Computed values

Within r2SCAN+rVV10 with HSE06 band edges, GaS on Sb2Te3 (remark: this method failed a lab check: barrier for holes) is found to have a valence-band edge of Sb2Te3 above that of GaS of 1.62 eV.
Within r2SCAN+rVV10 with HSE06 band edges, BiClTe on SnSb2Te4 (remark: this method failed a lab check: barrier for holes) is found to have a valence-band edge of SnSb2Te4 above that of BiClTe of 0.956 eV.
a HfSe2/ZrSe2 van der Waals heterostructure was studied in r2SCAN+rVV10 with HSE06 band edges (remark: this method failed a lab check: barrier for holes), where its valence-band edge of ZrSe2 above that of HfSe2 equals -0.0973 eV.
a Mo0.25W0.75Se2/WTeSe van der Waals heterostructure was studied in r2SCAN+rVV10 with HSE06 band edges (remark: this method failed a lab check: barrier for holes), where its valence-band edge of WTeSe above that of Mo0.25W0.75Se2 equals -0.0470 eV.
a PtSe2/Bi2Te3 van der Waals heterostructure was studied in r2SCAN+rVV10 with HSE06 band edges (remark: this method failed a lab check: barrier for holes), where its valence-band edge of Bi2Te3 above that of PtSe2 equals 0.139 eV.
Within r2SCAN+rVV10 with HSE06 band edges, a MgBr2/BiOI van der Waals heterostructure (remark: this method failed a lab check: barrier for holes) is found to have a valence-band edge of BiOI above that of MgBr2 of 1.29 eV.
Within r2SCAN+rVV10 with HSE06 band edges, a Mo0.25W0.75Se2/PtTe2 van der Waals heterostructure (remark: this method failed a lab check: barrier for holes) is found to have a valence-band edge of PtTe2 above that of Mo0.25W0.75Se2 of 0.801 eV.
a GeI2/PtO2 van der Waals heterostructure was studied in r2SCAN+rVV10 with HSE06 band edges (remark: this method failed a lab check: barrier for holes), where its valence-band edge of PtO2 above that of GeI2 equals -1.83 eV.
a MoTe2/WSSe van der Waals heterostructure was studied in r2SCAN+rVV10 with HSE06 band edges (remark: this method failed a lab check: barrier for holes), where its valence-band edge of WSSe above that of MoTe2 equals -0.161 eV.
Within r2SCAN+rVV10 with HSE06 band edges, a PtTeSe/Mo0.75W0.25Se2 van der Waals heterostructure (remark: this method failed a lab check: barrier for holes) is found to have a valence-band edge of Mo0.75W0.25Se2 above that of PtTeSe of 0.0809 eV.
a ZrSeS/SnSe van der Waals heterostructure was studied in r2SCAN+rVV10 with HSE06 band edges (remark: unreliable, as it has next to no gap; this method failed a lab check: barrier for holes), where its valence-band edge of SnSe above that of ZrSeS equals 1.11 eV.
Within r2SCAN+rVV10 with HSE06 band edges, an antimonene/MoSi2N4 van der Waals heterostructure (remark: this method failed a lab check: barrier for holes) is found to have a valence-band edge of MoSi2N4 above that of antimonene of -1.15 eV.
GeI2 on SnSe2 was studied in r2SCAN+rVV10 with HSE06 band edges (remark: this method failed a lab check: barrier for holes), where its valence-band edge of SnSe2 above that of GeI2 equals -0.210 eV.
ZrSeS on WSTe was studied in r2SCAN+rVV10 with HSE06 band edges (remark: unreliable, as it has next to no gap; this method failed a lab check: barrier for holes), where its valence-band edge of WSTe above that of ZrSeS equals 1.11 eV.
a ZrNBr/GeH van der Waals heterostructure was studied in r2SCAN+rVV10 with HSE06 band edges (remark: this method failed a lab check: barrier for holes), where its valence-band edge of GeH above that of ZrNBr equals 1.89 eV.
an In2Se3-tet/PtTe2 van der Waals heterostructure was studied in r2SCAN+rVV10 with HSE06 band edges (remark: this method failed a lab check: barrier for holes), where its valence-band edge of PtTe2 above that of In2Se3-tet equals 0.895 eV.
HfNCl on WSi2N4 was studied in r2SCAN+rVV10 with HSE06 band edges (remark: this method failed a lab check: barrier for holes), where its valence-band edge of WSi2N4 above that of HfNCl equals 1.83 eV.
Within r2SCAN+rVV10 with HSE06 band edges, an In2Se3-tet/HfNI van der Waals heterostructure (remark: this method failed a lab check: barrier for holes) is found to have a valence-band edge of HfNI above that of In2Se3-tet of 0.249 eV.
a TiNBr/PtTe2 van der Waals heterostructure was studied in r2SCAN+rVV10 with HSE06 band edges (remark: unreliable, as it has next to no gap; this method failed a lab check: barrier for holes), where its valence-band edge of PtTe2 above that of TiNBr equals 1.84 eV.
an antimonene/In2Se3-oct van der Waals heterostructure was studied in r2SCAN+rVV10 with HSE06 band edges (remark: unreliable, as it has next to no gap; this method failed a lab check: barrier for holes), where its valence-band edge of In2Se3-oct above that of antimonene equals -1.43 eV.
a LaOBr/PtSeTe van der Waals heterostructure was studied in r2SCAN+rVV10 with HSE06 band edges (remark: this method failed a lab check: barrier for holes), where its valence-band edge of PtSeTe above that of LaOBr equals 3.14 eV.
Within r2SCAN+rVV10 with HSE06 band edges, MoTe2 on Mo0.75W0.25S2 (remark: this method failed a lab check: barrier for holes) is found to have a valence-band edge of Mo0.75W0.25S2 above that of MoTe2 of -1.01 eV.
Within r2SCAN+rVV10 with HSE06 band edges, an InOBr/WSi2N4 van der Waals heterostructure (remark: this method failed a lab check: barrier for holes) is found to have a valence-band edge of WSi2N4 above that of InOBr of 2.30 eV.
a MoTeSe/PtTe2 van der Waals heterostructure was studied in r2SCAN+rVV10 with HSE06 band edges (remark: this method failed a lab check: barrier for holes), where its valence-band edge of PtTe2 above that of MoTeSe equals 1.12 eV.
a BiClTe/MgAl2Se4 van der Waals heterostructure was studied in r2SCAN+rVV10 with HSE06 band edges (remark: this method failed a lab check: barrier for holes), where its valence-band edge of MgAl2Se4 above that of BiClTe equals 0.569 eV.
a SnSe2/PtSeS van der Waals heterostructure was studied in r2SCAN+rVV10 with HSE06 band edges (remark: this method failed a lab check: barrier for holes), where its valence-band edge of PtSeS above that of SnSe2 equals -0.134 eV.
a PtSSe/PbI2 van der Waals heterostructure was studied in r2SCAN+rVV10 with HSE06 band edges (remark: this method failed a lab check: barrier for holes), where its valence-band edge of PbI2 above that of PtSSe equals -0.790 eV.
Within r2SCAN+rVV10 with HSE06 band edges, a SrFI/MoSSe van der Waals heterostructure (remark: this method failed a lab check: barrier for holes) is found to have a valence-band edge of MoSSe above that of SrFI of 1.64 eV.
Within r2SCAN+rVV10 with HSE06 band edges, a ZrSe3/ZrNCl van der Waals heterostructure (remark: this method failed a lab check: barrier for holes) is found to have a valence-band edge of ZrNCl above that of ZrSe3 of -1.62 eV.
a PtTeS/PbI2 van der Waals heterostructure was studied in r2SCAN+rVV10 with HSE06 band edges (remark: this method failed a lab check: barrier for holes), where its valence-band edge of PbI2 above that of PtTeS equals -0.365 eV.
a PtSTe/WSSe van der Waals heterostructure was studied in r2SCAN+rVV10 with HSE06 band edges (remark: this method failed a lab check: barrier for holes), where its valence-band edge of WSSe above that of PtSTe equals -0.244 eV.
a PtSTe/HfNCl van der Waals heterostructure was studied in r2SCAN+rVV10 with HSE06 band edges (remark: this method failed a lab check: barrier for holes), where its valence-band edge of HfNCl above that of PtSTe equals -2.54 eV.